Computed values

CaSc2In9 in P4/mmm, neutral Ca-on-Sc antisite, 24-atom cell by r2SCAN+D3(BJ)-ATM → density of states within about 0.4 eV of the Fermi energy 0.426 states/eV per atom
Ti2Hf2SSe7 in P3m1, #156, scandium at the titanium position (site 2 of 2), Sc doping level: 12.5% by DFT-LDA (remark: doubtful: the average over energy may be far from the value at the Fermi level itself, and can even change the other way) → density of states within about 0.4 eV of the Fermi energy 0.231 states/eV per atom
Ga2La6NO in Fm-3m, #225 by r2SCAN meta-GGA → density of states within about 0.4 eV of the Fermi energy 0.535 states/eV per atom
In5Ti2 in P4/mbm, #127, silver at the indium position (site 1 of 2), 1-in-20 replacement by r2SCAN-L → density of states within about 0.4 eV of the Fermi energy 0.724 states/eV per atom
TiZrHf2Te8, 2D form by r2SCAN+SOC → density of states within about 0.4 eV of the Fermi energy 0.310 states/eV per atom
Sc5YC2 in C2/m, #12 by r2SCAN meta-GGA → density of states within about 0.4 eV of the Fermi energy 0.972 states/eV per atom, Hill shear modulus 46.18 GPa, modulus of elasticity (Hill average) 113.9 GPa, ΔH_mix relative to Y3C (Immm) and Sc3C (Immm) 20.92 meV per atom, ν_VRH 0.233, speed of sound (longitudinal, polycrystalline) 6.221 km/s
Ir3Fe in Pm-3m, #221, platinum at the iridium position, Pt doping level: 4.17% by r2SCAN meta-GGA → density of states within about 0.4 eV of the Fermi energy 0.840 states/eV per atom, spin polarisation in the vicinity of the Fermi level 21.92 %
Ga3PdMg2 in P63/mmc, #194, aluminum at the gallium position, 1-in-18 replacement by optPBE-vdW → density of states within about 0.4 eV of the Fermi energy 0.278 states/eV per atom
IrSn2 in Fm-3m, Nb substituting for Sn, 1 in 16 by BLYP → density of states within about 0.4 eV of the Fermi energy 0.421 states/eV per atom
VTi5C2N4 in Cm, #8 by GGA-PBEsol → density of states within about 0.4 eV of the Fermi energy 0.385 states/eV per atom
CaLa3In8 in R3m by GGA-PBEsol → density of states within about 0.4 eV of the Fermi energy 0.610 states/eV per atom
Sc4Si3 in I-43d, #220, germanium at the silicon position, 1-in-12 replacement by r2SCAN meta-GGA → density of states within about 0.4 eV of the Fermi energy 0.458 states/eV per atom